Computed values

AlN [#186], Al-site Y at a full basal ⟨a⟩ screw dislocation, Burgers vector 1/3⟨11-20⟩, line along ⟨11-20⟩, core structure: shuffle set, in the middle of a six-membered ring, one defect per 12.4 Å of line / HSE06 on r2SCAN geometries (remark: the same calculation in r2SCAN missed its lab check in Si) / binding energy to the dislocation in charge state 0 (positive = attractive) 2.05 eV